Q: What does PET-OMAD-S (machine-learned potential) give for AsP3 in R3?
A: The mean phonon thermal conductivity κ$_{ph}$ at a temperature of 300 K is 12.83 W/(m·K), the lattice thermal conductivity perpendicular to the c axis at 300 K is 12.86 W/(m·K), the c-axis lattice thermal conductivity at 300 K is 12.76 W/(m·K) and the Tr(κ$_L$)/3 at 300 K with zero isotopic mass variance is 12.83 W/(m·K).